- TaIrCu (space group Cmcm): LDA energy of formation -0.37 eV/atom
- tetragonal MgZr<sub>2</sub>Sc (space group I-4m2): r²SCAN energy of formation 0.06 eV/atom